DFT results

Calculations on HfNb3C2N2 in #156 with r²SCAN yield a density of states within about 0.2 eV of the Fermi level of 0.391 states/eV per atom.